DFT results

Ge2BiInSe5 (Cm) by HSE06 => computed minimum direct band gap 1.213 eV, direction-averaged hole mass m_h (harmonic mean) 0.277 m_0
CsTlI₂ (R3m, no. 160) by SG4 => average volume per atom 48.4 A^3/atom
MgTe (F-43m), +6.75% shear strain between [001] and [110] by r2SCAN => average distance from each atom to its closest neighbor 2.780 Å, minimum distance from Te to its nearest neighbors 2.780 Å, longest Te bond length in the first coordination shell 2.826 Å
TaW2MoP4 (P3m1) by optB86b-vdW => formation enthalpy -0.61 eV per atom
HfRh₂Cu (P4/mmm, no. 123) by rev-vdW-DF2 => N(E) within ~0.2 eV of E_F 0.895 states/eV per atom, avg. Fermi velocity v_F 2.840 10⁵ m/s
WC-type ZrSe (P-6m2, no. 187) by r2SCAN => lowest Γ-point phonon frequency excluding acoustic modes (imaginary reported as negative) 227.2 cm-1
GaAl₂As₃ (I-4m2, no. 119), P = 1 GPa by HSE06 => computed minimum direct band gap 2.170 eV
Mg2CuGa3 (Pmm2) by PET-OMat-S (machine-learned potential) => Hill shear modulus 10.00 GPa, Hill-averaged Young's modulus 28.38 GPa, isotropic Poisson ratio (VRH) 0.419, longitudinal wave velocity of the polycrystalline aggregate 3.777 km s⁻¹, v_t (polycrystal) 1.409 km s⁻¹, Debye temperature derived from elastic moduli 182.8 K
KNa₂BP₂ (I4/mmm, no. 139) by PBEsol => lowest Γ-point phonon frequency excluding acoustic modes (imaginary reported as negative) 55.83 cm-1, mean electronic dielectric constant ε_∞ 4.711, n_∞ (orientational average) 2.170
YAlO₃ (R-3c, no. 167), in the PrAlO₃ lattice by PBEsol => average distance from each atom to its closest neighbor 1.980 Å, avg. NN distance at the Y site (12 neighbors) 2.661 Å
LaTaPO (P4/nmm, no. 129) by MACE-MPA-0 (machine-learned potential) (remark: without LO-TO splitting) => ω_max(Γ) 434 cm-1
Sc₂IrCu (Fm-3m, no. 225), biaxially strained by +2.4% in the (110) plane, cell otherwise fixed by LDA => N(E) within ~0.2 eV of E_F 0.642 states/eV per atom, avg. Fermi velocity v_F 4.629 10⁵ m/s
AlB2N3 (Cm), -1% biaxial strain in the (001) plane by HSE06 => computed minimum direct band gap 4.647 eV
Au₂ZnSiO₄ (I-4, no. 82) by HSEsol (remark: doubtful) => computed band gap E_g 0.37 eV
TaNiSi (C2/m, no. 12) by r2SCAN => lattice parameter along the a axis 9.123 Å, lattice parameter b 3.697 Å, c-axis length 6.107 Å, crystallographic density D_x 11.15 g/cc, average distance from each atom to its closest neighbor 2.353 Å, β (conventional cell) 129.2 degrees
Ni₂CrS₄ (I-42m, no. 121) by HSE06 => computed band gap E_g 0.00 eV